Computed values

KIF<sub>2</sub> [P6<sub>3</sub>/mmc, hexagonal], -3% isotropic strain within the (10-10) plane
functional: HLE17
theoretical bandgap: 2.59 eV